DFT results

vdW-DF2 predicts that tetragonal BeCo₂Si (space group P4/mmm, no. 123) has a formation energy from the elements of -0.29 eV/atom.
PET-OMat-S (machine-learned potential) gives hexagonal Au₂Sn₃ (space group P6₃/mmc, no. 194) a formation energy from the elements of -0.17 eV/atom.
RPA@r²SCAN gives monoclinic InB₃P₃As (space group Cm, no. 8) a formation energy from the elements of 0.04 eV/atom.
DFT-LDA gives rhombohedral AgVS₂ (space group R3m, no. 160) (remark: doubtful: it includes the strain energy of another functional's geometry) a formation energy from the elements of -0.66 eV/atom.
OFR2 predicts that cubic Ti₈V₃CrIr₄ (space group Pm-3m, no. 221) (remark: doubtful: it includes the strain energy of another functional's geometry) has a formation energy from the elements of -0.59 eV/atom.
r2SCAN meta-GGA predicts that monoclinic Cs₂Rb₂Cu₂PAs (space group Pm, no. 6) has a formation energy from the elements of -0.41 eV/atom.
DFT (PBEsol) predicts that rhombohedral TaW₂N₃ (space group R32, no. 155) has a formation energy from the elements of -0.64 eV/atom.
DFT-LDA gives FePtNi2 (space group P4/mmm) (remark: doubtful: it includes the strain energy of another functional's geometry) a formation energy from the elements of -0.11 eV/atom.
mBEEF predicts that tetragonal W₂NiPt (space group I4/mmm, no. 139) (remark: doubtful: it includes the strain energy of another functional's geometry) has a formation energy from the elements of -0.07 eV/atom.
MACE-MPA-0 (machine-learned potential) gives CoInGe (space group P4/nmm) a formation energy from the elements of -0.04 eV/atom.
r2SCAN meta-GGA gives tetragonal TiNi₄Sn₃ (space group I4/mmm, no. 139) a formation energy from the elements of -0.17 eV/atom.
optB86b-vdW predicts that rhombohedral Y₃Se₄ (space group R-3m, no. 166) (remark: doubtful: it includes the strain energy of another functional's geometry) has a formation energy from the elements of -1.85 eV/atom.